First-principles data

crystal & space group & method & cell volume per atom [A^3/atom] \\
\hline
Zr4Pd3Au & Pm & MACE-MPA-0 (machine-learned potential) & 19.5 \\
trigonal Mg$_{4}$Hg$_{2}$STe$_{5}$ & P3m1 & HSE06 hybrid DFT & 25.6 \\